First-principles data

At the WC level, MgZrPdHg (F-43m) shows a theoretical band gap Eg of 0.0 eV.